{"compound": "ordered Sb2Se0.5Te2.5", "space_group": "Cm, monoclinic", "method": "r2SCAN+D3(BJ)", "m_h* (harmonic average over directions) [mₑ]": 0.170}
{"compound": "AlScLa2O6", "space_group": "P4/mmm, tetragonal", "method": "optB86b-vdW", "m_h* (harmonic average over directions) [mₑ]": 0.760}
{"compound": "GaInSeTe", "system": "two-dimensional crystal, under an in-plane biaxial strain of +1.2%", "method": "DFT-PBEsol", "m_h* (harmonic average over directions) [mₑ]": 0.197, "energy difference ΔE with respect to the unstrained lattice [meV atom⁻¹]": 2.005, "average in-plane stress (tensile positive) [N/m]": 0.783}
{"compound": "ordered W0.25Mo0.75Te2", "space_group": "P-6m2, hexagonal", "method": "rev-vdW-DF2", "remark": "doubtful", "m_h* (harmonic average over directions) [mₑ]": 1.654}
{"compound": "SnCd3Sc2O8", "space_group": "Cm, monoclinic", "system": "+2% axial strain in the [001] direction", "method": "DFT (r2SCAN)", "m_h* (harmonic average over directions) [mₑ]": 3.812, "energy difference ΔE with respect to the unstrained lattice [meV atom⁻¹]": 1.612, "uniaxial stress (+ tensile, − compressive) [GPa]": 2.034}
{"compound": "MoSeS", "space_group": "C2/m, monoclinic", "system": "(100) in-plane biaxial strain of -2%", "method": "r2SCAN+D3(BJ)", "m_h* (harmonic average over directions) [mₑ]": 0.964, "energy difference ΔE with respect to the unstrained lattice [meV atom⁻¹]": 13.17, "mean biaxial stress (tension positive) [GPa]": -5.476}
{"compound": "delafossite AgInO2", "space_group": "R-3m, rhombohedral", "method": "DFT-PBEsol", "remark": "doubtful: the gap is so narrow that the bands may be inverted", "m_h* (harmonic average over directions) [mₑ]": 0.922}
{"compound": "AlScO3", "space_group": "R-3c, rhombohedral", "method": "DFT-PBEsol", "m_h* (harmonic average over directions) [mₑ]": 0.920}
{"compound": "cubic TiBaO3", "system": "+1% axial strain in the [110] direction", "method": "DFT-PBEsol", "remark": "doubtful", "m_h* (harmonic average over directions) [mₑ]": 1.106}
{"compound": "AuCa2N", "space_group": "Fm-3m, cubic", "system": "at p = 5 GPa", "method": "LAK", "m_h* (harmonic average over directions) [mₑ]": 0.276}
{"compound": "CuY2NaS4", "space_group": "Cmcm, orthorhombic", "method": "DFT-PBE", "m_h* (harmonic average over directions) [mₑ]": 0.667}
{"compound": "Sb2SeTe2", "system": "sheet", "method": "DFT (r2SCAN)", "m_h* (harmonic average over directions) [mₑ]": 0.230}
{"compound": "RbKAs2F12", "space_group": "P-1", "system": "on the lattice of CsKAs2F12", "method": "AM05", "m_h* (harmonic average over directions) [mₑ]": 5.334}
{"compound": "ZnMg2O3", "space_group": "P-3m1, trigonal", "system": "+0.8% axial strain in the [1-100] direction", "method": "DFT (r2SCAN)", "m_h* (harmonic average over directions) [mₑ]": 1.181, "energy difference ΔE with respect to the unstrained lattice [meV atom⁻¹]": 0.490, "uniaxial stress (+ tensile, − compressive) [GPa]": 2.217}
{"compound": "GeScSb3S7", "space_group": "P3m1, trigonal", "method": "optB86b-vdW", "m_h* (harmonic average over directions) [mₑ]": 0.993}
{"compound": "ZrGeO4", "space_group": "P-4m2, tetragonal", "method": "DFT (LDA)", "remark": "doubtful", "m_h* (harmonic average over directions) [mₑ]": 1.530}
{"compound": "ScRb3Cl6", "space_group": "Fm-3m, cubic", "method": "SCAN", "remark": "doubtful", "m_h* (harmonic average over directions) [mₑ]": 2.666}
{"compound": "monoclinic Li2SO4", "method": "DFT (r2SCAN)", "remark": "doubtful", "m_h* (harmonic average over directions) [mₑ]": 6.537}
{"compound": "Rb2Y2S3O", "space_group": "Pm", "method": "DFT-PBEsol", "m_h* (harmonic average over directions) [mₑ]": 0.634}
{"compound": "ScAlN2", "space_group": "R3m", "method": "mBJ", "remark": "doubtful: the k-points may have missed a band edge, or a crossing of bands", "m_h* (harmonic average over directions) [mₑ]": 4.687}
{"compound": "Zn3CdMg2O6", "space_group": "Cm, monoclinic", "system": "(001) in-plane biaxial strain of -0.5%", "method": "DFT-PBE", "remark": "doubtful: the differences between the cells may be largely numerical noise or rounding", "m_h* (harmonic average over directions) [mₑ]": 0.684}
{"compound": "Al2Ga6P7As", "space_group": "P3m1, trigonal", "method": "DFT-PBEsol", "m_h* (harmonic average over directions) [mₑ]": 0.321}
{"compound": "chalcopyrite BeSiN2", "system": "-1.6% axial strain in the [001] direction", "method": "DFT-PBEsol", "m_h* (harmonic average over directions) [mₑ]": 0.723, "energy difference ΔE with respect to the unstrained lattice [meV atom⁻¹]": 2.021, "uniaxial stress (+ tensile, − compressive) [GPa]": -4.677}
{"compound": "AlB3N4", "space_group": "C2/m, monoclinic", "method": "AM05", "remark": "doubtful", "m_h* (harmonic average over directions) [mₑ]": 1.583}